First-principles data

| Formula | Space group | Case | Functional | Remark | Result |
|---|---|---|---|---|---|
| zinc-blende mercury selenide | F-43m, #216 | mercury-site tantalum, 1 in 16 | r²SCAN | doubtful: the k-mesh, or the interpolation on it, may be too coarse | unit cell dimension a 6.219 Å; avg. dopant–NN distance (4 neighbors) 2.451 Å; relative change in mean atomic volume 1.687 % |
| Cs2GeI4 | I4/mmm | - | r²SCAN | - | unit cell dimension a 5.890 Å; unit cell dimension c 19.25 Å |